orthorhombic TiGeO$_4$(100) (space group Cmmm, No. 65), O-terminated, with TiGeO$_2$ beneath, from the bulk band edges
functional: HSE06 hybrid DFT
EA: 5.73 eV

MnP2O6 (space group C2/c), (001) surface, ending in 2 O over O and P, from the bulk band edges
functional: r2SCAN+U
EA: 2.80 eV

Li3NbO4 (space group I-43m), (100) surface, ending in Li3O3 over NbO, from the bulk band edges
functional: HSE06 hybrid DFT
EA: 1.77 eV

monoclinic Bi$_{14}$Mo$_5$O$_{36}$(100) (space group C2, No. 5), O-terminated, with BiO beneath, from the bulk band edges
functional: HSE06 hybrid DFT
EA: 3.50 eV

triclinic Sr$_6$MnIn(BO$_3$)$_6$(1$\bar{1}$2) (space group P$\bar{1}$, No. 2), O-terminated, with O, 2 O, B and Sr beneath, from the bulk band edges
functional: r2SCAN+U
EA: 3.93 eV

cubic ordered Mg$_{0.75}$Hg$_{0.25}$Se(110) (space group P$\bar{4}$3m, No. 215), Mg$_2$Se$_2$-terminated, with MgHgSe$_2$ beneath, from the bulk band edges
functional: r2SCAN+rVV10
EA: 4.37 eV

rorisite (CaClF), (103) slab, CaCl-terminated, with F beneath, from the bulk band edges
functional: HSE06 hybrid DFT
EA: 0.72 eV

trigonal SrCd$_2$As$_2$(10$\bar{1}$2) (space group P$\bar{3}$m1, No. 164), As-terminated, with Cd beneath, from the bulk band edges
functional: r2SCAN+rVV10
EA: 3.73 eV